Calculated properties

Ti8Ge4AlSnPb2 [C2/m] | LDA+SOC (remark: doubtful: it includes the strain energy of another functional's geometry) | energy relative to the composition-weighted average of Ti₄Ge₂SnPb and Ti₄Ge₂AlPb in their P2/m forms -1.081 meV atom⁻¹